Computed values

When O1 Zn1 (P6_3mc, no. 186) (wurtzite, (10-10)[0001] shear, all other stress components relaxed) is calculated with r2SCAN, the shear modulus (at small strain) is 39 GPa.